r2SCAN+rVV10 predicts that the perovskite phase of KNbO3 ((001)-oriented film under -3% biaxial strain, space group P4mm, pseudocubic setting with a ≤ b) (remark: not checked against measurements) has a mean Nb polar displacement along the a axis of 0.000 Å, a b component of the average Nb polar displacement of 0.000 Å and a mean polar displacement Δ_Nb along c of 0.253 Å.